Computed values

Within DFT (PBEsol), Sc₄Mn₅RuSn₂ (#12) is found to have a formation energy from the elements of -0.08 eV per atom.
Hf₆SeS₅ (#189) was studied in LAK (remark: doubtful: it includes the strain energy of another functional's geometry), where its formation energy from the elements equals -1.33 eV per atom.
ordered GaP₀.₅Sb₀.₅ (#160) was studied in r²SCAN+SOC, where its formation energy from the elements equals -0.29 eV per atom.
Within hybrid DFT (HSE06), CdBi₃N (#221) is found to have a formation energy from the elements of 0.65 eV per atom.
CrB₄ (#71) was studied in hybrid DFT (HSE06), where its formation energy from the elements equals -0.12 eV per atom.
Within hybrid DFT (HSE06), Ga₂AlPSb₂ (#156) (remark: doubtful: it includes the strain energy of another functional's geometry) is found to have a formation energy from the elements of -0.27 eV per atom.
Within PET-OMAD-S (machine-learned potential), In3Al2As2NP2 (Cm) is found to have a formation energy from the elements of -0.32 eV per atom.
Pb₄GeTe₅ (#71) was studied in DFT (r2SCAN), where its formation energy from the elements equals -0.38 eV per atom.
Na₄CuNCl₂ (#71) was studied in DFT (PBEsol), where its formation energy from the elements equals -0.89 eV per atom.
Within r²SCAN+rVV10, Mo₆RuCo (#200) is found to have a formation energy from the elements of 0.09 eV per atom.
Al₂BN₂P (#44) was studied in DFT (PBEsol), where its formation energy from the elements equals -0.90 eV per atom.
Within rSCAN, Ta2AuAl (Cmm2) is found to have a formation energy from the elements of -0.18 eV per atom.
Within RPA@r²SCAN, NiSi (#129) is found to have a formation energy from the elements of -0.33 eV per atom. Experiment gives NiSi (Pnma) a formation enthalpy of -89.6 kJ/mol (298 K).
Within DFT (r2SCAN), ordered Cd₀.₂₅Hg₀.₅Zn₀.₂₅S (#156) is found to have a formation energy from the elements of -0.54 eV per atom.
Within DFT (PBEsol), Rb₂KIrCl₆ (#87) is found to have a formation energy from the elements of -1.45 eV per atom.
In₂SiGeO₇ (#74) was studied in DFT (PBEsol), where its formation energy from the elements equals -1.99 eV per atom.
Within r²SCAN+rVV10, Ag₂As (#129) is found to have a formation energy from the elements of 0.13 eV per atom.
Within r²SCAN+D3(BJ), ordered BiSeBr₀.₇₅Cl₀.₂₅ (#8) is found to have a formation energy from the elements of -0.74 eV per atom.
Within rVV10, As₄O₂SeS₃ (#1) is found to have a formation energy from the elements of -0.54 eV per atom.
Within hybrid DFT (HSE06), Zr₂Ti₂PbP (#107) is found to have a formation energy from the elements of -0.73 eV per atom.
Within PET-OMat-S (machine-learned potential), In₅AlSb₆ (#115) is found to have a formation energy from the elements of -0.11 eV per atom.
Ru₃As₁₀P₂ (#2) was studied in hybrid DFT (HSE06), where its formation energy from the elements equals -0.37 eV per atom.
ordered Mg₀.₄Cd₀.₆S₀.₈Te₀.₂ (#160) was studied in DFT (LDA) (remark: doubtful: it includes the strain energy of another functional's geometry), where its formation energy from the elements equals -0.84 eV per atom.
HfTa₂V₃C₆ (#99) was studied in DFT (PBEsol), where its formation energy from the elements equals -0.56 eV per atom.
Within hybrid DFT (HSE06), Rh3AsP (I212121) is found to have a formation energy from the elements of -0.81 eV per atom.
V₃Mo₃Sn₂ (#155) was studied in MACE-MPA-0 (machine-learned potential), where its formation energy from the elements equals -0.05 eV per atom.
Within r²SCAN+D3(BJ)-ATM, Sr₂ScTaO₆ (#123) is found to have a formation energy from the elements of -3.50 eV per atom.
MgAsPN4 (Cc) was studied in SCAN (remark: doubtful: it includes the strain energy of another functional's geometry), where its formation energy from the elements equals -0.40 eV per atom.
Within DFT (LDA), Mg₃Ir₂RuIn₃ (#189) is found to have a formation energy from the elements of -0.13 eV per atom.
HfNb2C2N (P3m1) was studied in hybrid DFT (HSE06) (remark: doubtful: it includes the strain energy of another functional's geometry), where its formation energy from the elements equals -1.03 eV per atom.
Within DFT (PBEsol), ordered PbSe₀.₈Te₀.₂ (#12) is found to have a formation energy from the elements of -0.50 eV per atom.
Within r²SCAN+SOC, TiMo₂AlC₂ MAX phase is found to have a formation energy from the elements of -0.56 eV per atom.